Simulation summary

Co2Si (space group Pnma), antisite disorder, long-range order parameter 0.74, where 1 is ordered and 0 random, begun with parallel moments | GGA-PBEsol | rms displacement u_rms of atoms from their lattice sites 0.19 Å | largest principal strain against the perfect crystal at equal volume, in any cell, uncertain by up to 2 points 2.1 %
W (tungsten) (space group Im-3m), randomly placed Ge atoms on W sites, 12.0 for every 100 atomic sites of the perfect crystal | GGA-PBEsol | rms displacement u_rms of atoms from their lattice sites 0.04 Å | largest principal strain against the perfect crystal at equal volume, in any cell, uncertain by up to 2 points 0.2 %